Calculated properties

rhombohedral barium metatitanate (No. 160)
functional: GLLB-SC
remark: doubtful: the result may have an error that comes from the set-up or the analysis
hole effective mass (harmonic mean over directions): 1.436 m0